DFT results

Calculations on Fe7Al8 (Cmmm) with r2SCAN yield a largest atomic moment of 2.32 μB, a magnetisation of 0.08 T and a size of the spin polarisation at Fermi level of 5 %.
With r2SCAN+rVV10, we obtain for HgReCl6 (P3112) a largest atomic moment of 1.75 μB, a magnetisation of 0.00 T and a lead of parallel spins over the best other order of -40 meV per magnetic atom.
With r2SCAN+U, we obtain for MgMnScO4 (R3m) (remark: the magnetic order is undecided) a largest atomic moment of 3.24 μB, a magnetisation of 0.20 T and a lead of parallel spins over the best other order of -66 meV per magnetic atom.
With r2SCAN, we obtain for Mg4Mn3Ga3Ge2 (P-6m2) a largest atomic moment of 3.57 μB, a magnetisation of 0.00 T, a size of the spin polarisation at Fermi level of 0.00 % and a lead of parallel spins over the best other order of -108.8 meV per magnetic atom.
Calculations on TiW2O6 (Pnnm) with r2SCAN+U yield a largest atomic moment of 0.86 μB, a magnetisation of 0.00 T and a lead of parallel spins over the best other order of -40 meV per magnetic atom.
Calculations on Ti2OSe2 (P2_1/m) with r2SCAN+rVV10 yield a largest atomic moment of 0.41 μB, a magnetisation of 0.00 T, a size of the spin polarisation at Fermi level of 3 % and a lead of parallel spins over the best other order of -12 meV per magnetic atom.
With r2SCAN+rVV10, we obtain for FeAlSb (P3m1) (remark: the magnetic order is undecided) a largest atomic moment of 2.70 μB, a magnetisation of 0.47 T, a size of the spin polarisation at Fermi level of 6 % and a lead of parallel spins over the best other order of 0.0 meV per magnetic atom.
With r2SCAN, we obtain for VCr3Ni3 (Pm) (remark: the magnetic order is undecided) a largest atomic moment of 2.63 μB, a magnetisation of 0.09 T and a size of the spin polarisation at Fermi level of 16 %.